Task: estimate the PBEsol result for MgSiO3 (C2/m) (remark: doubtful: it includes the strain energy of another functional's geometry).
Answer: enthalpy of formation -2.8 eV/atom
When MgSiO3 (orthoenstatite, Pbca) is measured, the formation enthalpy is -1546.3 kJ/mol, or -3.2052 eV/atom (298 K, calorimetry).

Task: estimate the PET-OMAD-S+D3(BJ) (machine-learned potential) result for ordered GaSe<sub>0.75</sub>S<sub>0.25</sub> (P3m1).
Answer: enthalpy of formation -0.6 eV/atom